{"formula": "rubidium holmium bismuth sulfide (Rb3Ho2BiS6)", "sg": "C2/m", "xc": "r2SCAN+rVV10", "principal EFG component V_zz at the Bi site [×10²¹ V/m²]": -5.30, "η of the EFG at Bi": 0.04, "magnitude of the Bi quadrupole coupling constant [MHz]": 54.1, "highest zero-field quadrupole resonance frequency of the Bi nuclei [MHz]": 9.01}
{"formula": "V4W3Rh", "sg": "Pmmm", "xc": "r2SCAN meta-GGA", "hyperbolic window width [eV]": 0.00, "interband ε_2 averaged over 800–2500 nm": 63}
{"formula": "La2Cu3Ga", "sg": "Imm2", "xc": "r2SCAN meta-GGA", "ε″ (interband, 0.5 eV)": 109, "ε″ (interband, 0.75 eV)": 70, "ε″ (interband, 1 eV)": 46, "ε″ (interband, 1.25 eV)": 27, "ε″ (interband, 1.5 eV)": 19, "ε″ (interband, 2 eV)": 13}
{"formula": "ordered Sc3Ga0.5Al0.5", "sg": "P4/mmm", "xc": "r2SCAN meta-GGA", "magnetic polarization J [T]": 0.25, "Fermi-level spin polarization [%]": 63}
{"formula": "intermetallic W5RuPt4", "sg": "P4/mmm", "xc": "r2SCAN meta-GGA", "CIE 1976 lightness": 82, "a*": -1, "yellowness (b*)": 0.00, "CIELAB chroma": 1}
{"formula": "intermetallic RuIr2Ga3", "sg": "Cmmm", "xc": "r2SCAN meta-GGA", "number of 4p electrons per gallium atom in filled states": 2.1, "band center ε_4p − E_F of occupied Ga states [eV]": -4.88}
{"formula": "nickel sulfide (Ni9S8)", "sg": "Fm-3m", "xc": "r2SCAN meta-GGA", "number of 3d electrons per nickel atom in filled states": 8.7, "band center ε_3d − E_F of occupied Ni states [eV]": -2.50, "number of 3p electrons per sulfur atom in filled states": 4.6, "band center ε_3p − E_F of occupied S states [eV]": -5.13}
{"formula": "intermetallic Sr3Cu2Al7", "sg": "R-3m", "xc": "r2SCAN meta-GGA", "CIE 1976 lightness": 82, "a*": -1, "yellowness (b*)": 3, "CIELAB chroma": 3}
{"formula": "intermetallic HfV2Pd9", "sg": "P4/mmm", "xc": "r2SCAN meta-GGA", "avg. Bader vol. (Hf) [Å^3]": 12.2, "avg. Bader vol. (V) [Å^3]": 10.4, "avg. Bader vol. (Pd) [Å^3]": 16.4}
{"formula": "thallium cerium actinium sulfide (Tl2CeAcS4)", "sg": "P2/m", "xc": "r2SCAN+rVV10", "m(Ce) [Bohr magnetons]": 1.00}
{"formula": "lanthanum nickel platinum carbide (La2NiPtC)", "sg": "P4/mmm", "xc": "r2SCAN meta-GGA", "density of states at the Fermi energy [per eV per atom]": 0.47}
{"formula": "magnesium iron niobium oxide (MgFe2NbO6)", "sg": "P1", "xc": "r2SCAN+U", "E_hull [meV/atom]": 24, "density ρ [g/cm³]": 4.99}